Calculated properties

- clean p(2×2) Ge(100) with tilted (buckled) surface dimers and adsorbed NH2, coverage 0.78 × 10¹⁴ cm⁻², molecular state: r2SCAN+rVV10 deformation energy of the surface 0.68 eV, deformation energy of the adsorbate 0.03 eV, interaction energy of the deformed adsorbate and surface -3.47 eV, nonlocal dispersion term of the adsorption energy -0.10 eV, zero-point energy change on adsorption 0.17 eV, highest harmonic wavenumber of the adsorbate 3594 cm-1
- RuO4 on clean Ru(0001), coverage 0.99 × 10¹⁴ cm⁻², molecular state: r2SCAN+rVV10 (remark: partly dissociated, with a bond stretched by over 18%; at best metastable, as a reacted form is lower in r2SCAN+rVV10) deformation energy of the surface 0.44 eV, deformation energy of the adsorbate 8.43 eV, interaction energy of the deformed adsorbate and surface -14.14 eV, nonlocal dispersion term of the adsorption energy -0.59 eV, zero-point energy change on adsorption -0.04 eV, highest harmonic wavenumber of the adsorbate 948 cm-1
- 3-hexyne adsorbed on amorphous SiO2 with 4.1 OH per nm², coverage 0.69 × 10¹⁴ cm⁻², molecular state: r2SCAN+rVV10 (remark: one small patch, and a learned potential made the glass; the surface is metastable, as it has a lower form) deformation energy of the surface 0.12 eV, deformation energy of the adsorbate 0.01 eV, interaction energy of the deformed adsorbate and surface -1.01 eV, nonlocal dispersion term of the adsorption energy -0.33 eV
- CHF3 on hydroxylated h-La2O3(0001) (10.0 OH/nm²), coverage 0.83 × 10¹⁴ cm⁻², molecular state: r2SCAN+rVV10 (remark: one of several forms of this termination; the surface is metastable, as it has a lower form) deformation energy of the surface 0.05 eV, deformation energy of the adsorbate 0.01 eV, interaction energy of the deformed adsorbate and surface -0.53 eV, nonlocal dispersion term of the adsorption energy -0.22 eV, zero-point energy change on adsorption 0.02 eV, highest harmonic wavenumber of the adsorbate 3111 cm-1
- SiMe3(NMe2) adsorbed on bare Ni(111), coverage 1.20 per nm², intact: r2SCAN+rVV10 deformation energy of the surface 0.22 eV, deformation energy of the adsorbate 0.25 eV, interaction energy of the deformed adsorbate and surface -1.63 eV, nonlocal dispersion term of the adsorption energy -0.68 eV
- CF2 on clean Rh(111), coverage 1.01 × 10¹⁴ cm⁻², molecular state: r2SCAN+rVV10 deformation energy of the surface 0.16 eV, deformation energy of the adsorbate 0.11 eV, interaction energy of the deformed adsorbate and surface -3.28 eV, nonlocal dispersion term of the adsorption energy -0.24 eV, zero-point energy change on adsorption 0.06 eV, highest harmonic wavenumber of the adsorbate 1028 cm-1
- CH3F adsorbed on a bare TiSi2 (C54) (001) slab, coverage 0.64 × 10¹⁴ cm⁻², molecular state: r2SCAN+rVV10 (remark: the thin slab distorts; the surface is metastable, as it has a lower form) deformation energy of the surface 0.03 eV, deformation energy of the adsorbate 0.03 eV, interaction energy of the deformed adsorbate and surface -0.78 eV, nonlocal dispersion term of the adsorption energy -0.16 eV, zero-point energy change on adsorption 0.04 eV, highest harmonic wavenumber of the adsorbate 3170 cm-1
- aniline adsorbed on TiN(111), with a full layer of O in the places of the next N, coverage 1.08 per nm², intact: r2SCAN+rVV10 (remark: an idealized termination; a bond of the surface opens) deformation energy of the surface 1.70 eV, deformation energy of the adsorbate 0.11 eV, interaction energy of the deformed adsorbate and surface -2.73 eV, nonlocal dispersion term of the adsorption energy -0.41 eV
- CO2 adsorbed on hydroxylated rutile SnO2(110), with 4.7 terminal OH and 4.7 bridging OH per nm², coverage 0.78 × 10¹⁴ cm⁻², molecular state: r2SCAN+rVV10 deformation energy of the surface 0.03 eV, deformation energy of the adsorbate 0.00 eV, interaction energy of the deformed adsorbate and surface -0.35 eV, nonlocal dispersion term of the adsorption energy -0.16 eV, zero-point energy change on adsorption 0.02 eV, highest harmonic wavenumber of the adsorbate 2404 cm-1
- Ta(NMe2)5 adsorbed on bare anatase TiO2(101), coverage 0.52 × 10¹⁴ cm⁻², molecular state: r2SCAN+rVV10 deformation energy of the surface 0.98 eV, deformation energy of the adsorbate 2.12 eV, interaction energy of the deformed adsorbate and surface -4.60 eV, nonlocal dispersion term of the adsorption energy -1.06 eV
- Hf(NEtMe)4 adsorbed on bare Mo(110), coverage 0.65 × 10¹⁴ cm⁻², molecular state: r2SCAN+rVV10 deformation energy of the surface 0.37 eV, deformation energy of the adsorbate 1.74 eV, interaction energy of the deformed adsorbate and surface -5.82 eV, nonlocal dispersion term of the adsorption energy -1.58 eV
- atomic S on OH-terminated amorphous HfO2 (6.7 OH nm⁻²), at an adsorbate coverage of 0.84 per square nanometre: r2SCAN+rVV10 (remark: one small patch, and a learned potential made the glass; a bond of the surface opens) deformation energy of the surface 1.41 eV, interaction energy of the deformed adsorbate and surface -3.62 eV, nonlocal dispersion term of the adsorption energy -0.19 eV, zero-point energy change on adsorption 0.05 eV, highest harmonic wavenumber of the adsorbate 704 cm-1
- CH4 on clean β-Mo2N(001), coverage 0.69 × 10¹⁴ cm⁻², molecular state: r2SCAN+rVV10 (remark: the surface is metastable, as it has a lower form) deformation energy of the surface 0.02 eV, deformation energy of the adsorbate 0.02 eV, interaction energy of the deformed adsorbate and surface -0.30 eV, nonlocal dispersion term of the adsorption energy -0.16 eV, zero-point energy change on adsorption 0.02 eV, highest harmonic wavenumber of the adsorbate 3161 cm-1
- atomic H adsorbed on hydroxylated bixbyite Y2O3(111), with 3.1 bridging OH per nm², coverage 0.52 per nm²: r2SCAN+rVV10 deformation energy of the surface 1.12 eV, interaction energy of the deformed adsorbate and surface -2.64 eV, nonlocal dispersion term of the adsorption energy -0.09 eV, zero-point energy change on adsorption 0.29 eV, highest harmonic wavenumber of the adsorbate 3652 cm-1
- Br2 adsorbed on Si0.5Ge0.5(100)-(2×1), with one H on each dimer atom, coverage 0.82 per nm², intact: r2SCAN+rVV10 (remark: one random arrangement of the alloy; at best metastable, as a reacted form is lower in r2SCAN+rVV10) deformation energy of the surface 0.05 eV, deformation energy of the adsorbate 0.06 eV, interaction energy of the deformed adsorbate and surface -0.53 eV, nonlocal dispersion term of the adsorption energy -0.19 eV, zero-point energy change on adsorption 0.01 eV, highest harmonic wavenumber of the adsorbate 236 cm-1
- SiMe3(NMe2) adsorbed on β-Si3N4(0001) with 6.0 F and 6.0 NH per nm², coverage 0.67 × 10¹⁴ cm⁻², molecular state: r2SCAN+rVV10 deformation energy of the surface 0.01 eV, deformation energy of the adsorbate 0.04 eV, interaction energy of the deformed adsorbate and surface -0.57 eV, nonlocal dispersion term of the adsorption energy -0.38 eV